Formula  Symmetry  Case  Theory  Remark  Surface formation energy [J/m^2]
(103) GeS₂Sr₄ surface  I4₁/amd  -  r²SCAN  -  0.70
K2H(CN)  R3m  (10-11) surface  r2SCAN+rVV10  -  0.34
(001) Ga₂KO₆Ru surface  Cmcm  -  r2SCAN+rVV10  -  0.43
(001) HfSe₃ surface  P2₁/m  -  r2SCAN+rVV10  -  0.17
(101̄0) C₂TaU surface  P6₃/mmc  -  r²SCAN  -  2.11
(010) AlFe₂RuSc₂ surface  Cmcm  -  r²SCAN  -  2.06
(111) YZn surface  Cmcm  -  r²SCAN  -  1.07
RhPtGe2  Pmn21  (011) surface  r²SCAN  -  1.58
(102) As₄BeCdSn₂ surface  I4̄2m  -  r2SCAN+rVV10  -  0.80
(010) SSe₂Zn₃ surface  Imm2  -  r2SCAN+rVV10  -  0.56
(0001) LiRu surface  P3̄m1  -  r²SCAN  -  0.43
(0001) BBa₃O₃P surface  P6₃/mmc  -  r²SCAN  may be polar  0.67
(001) BiGeISe₂ surface  C2/m  -  r2SCAN+D4  -  0.22
(101̄1) AuNZr₂ surface  P6₃/mmc  -  r²SCAN  -  1.55
(213̄1) GaMg₂Ni₃ surface  R3̄m  treated as non-magnetic  r²SCAN  -  1.74
ZrNi4Zn  F-43m  (331) surface, no spin  r²SCAN  -  2.32
(011̄) InO₄V surface  P1̄  -  r2SCAN+rVV10  -  0.66
(001) Ag₂GeHgSSe₃ surface  Cm  -  r2SCAN+rVV10  -  0.37
(010) B₈Ba₂₄HO₂₄Sb₇ surface  Cm  -  r²SCAN  -  1.19
(101̄1) BeCu₇Sc₄ surface  P3̄m1  -  r²SCAN  -  1.63
CaSi4O9  P321  (10-10) surface  r²SCAN  -  1.21
(131) orthorhombic BMn₂ surface  -  -  r²SCAN  -  2.73
(101) AsCuGa₂Li₄S₈ surface  P4̄2m  -  r2SCAN+rVV10  -  0.68
AgB3O5  Pna21  (201) surface  r²SCAN  -  0.79